Simulation summary

[HSE06 on r²SCAN geometries] amorphous In-Ga-Zn oxide (In:Ga:Zn = 1:3:2), O atom (bonded to 2 In and 1 Zn at 1.92 to 2.06 Å), defect-free, quenched sample 4 (remark: such values missed their lab check; a learned potential made the glass): ¹⁷O quadrupole coupling constant (C_Q) = 6.40 MHz
[LAK on r²SCAN geometries] non-crystalline InGaZnO4, O atom (bonded to 2 In and 2 Zn; 3.44 Å from the defect) at an O vacancy (charge 0; the missing O was bonded to 2 Ga and 1 Zn; nearest metals Ga at 2.3 Å, Zn at 2.7 Å, Ga at 3.1 Å, Ga at 3.2 Å and Zn at 3.5 Å) (remark: such values missed their lab check; a learned potential made the glass; includes a lasting rearrangement of the glass): ¹⁷O quadrupole coupling constant (C_Q) = 2.06 MHz